First-principles data

Within HSE06-D3(BJ)//r2SCAN+rVV10, the reaction Al(acnac)* + F* + Hacnac(g) → Al(acnac)2* + HF(g) (acnac = 4-iminopent-2-en-2-olate) at a top Al atom (originally bonded to 3 F and 3 O) on fluorinated α-Al2O3 (0001) surface with an F coverage of 10.2 nm⁻² (with surface reconstruction, 1.37 nm² surface cell) (remark: not checked against measurements; the surface has many rebuilt forms, and lower ones may exist) is found to have a reaction energy of ligand uptake of -0.59 eV.